First-principles data

the Y₃Au₂Zn(110) surface (P4/mmm, No. 123) (5.0 Å film) was studied in HSEsol, where its theoretical band gap equals 0.00 eV.